Computed values

ordered Hf₀.₆Ti₀.₄S₂ (C2/m, no. 12), free-standing 2D crystal, 2 layers by r2SCAN → ionization energy 6.44 eV